optB88-vdW run on Zr2S3 (space group C2/m), neutral S vacancy (site 2 of 2), 30-atom cell, S-rich (remark: doubtful: it includes the strain energy of another functional's geometry) finished: defect formation energy = 4.06 eV